crystal	system	functional	shortest N-Ir bond length between adsorbate and surface [Å]
N2 adsorbed on the Ir(111)(2×2)-O surface with O in fcc hollows at 1/4 ML	intact molecule, surface coverage 0.98 nm^-2	RPBE	1.95